Calculated properties

At the r²SCAN+rVV10 with HSE06 band edges level, Mg₃P₂O₈(011) [P2₁/c] covered by Bi(011̄2) [R3̄m] (remark: this method failed a lab check: a barrier's change between two metals on one substrate) shows an electron injection barrier of 2.35 eV and a hole injection barrier of 4.90 eV.